{"compound": "WSiC₂", "space_group": "P3m1, #156", "method": "r2SCAN", "remark": "doubtful: it includes the strain energy of another functional's geometry", "energy of formation [eV per atom]": 0.2}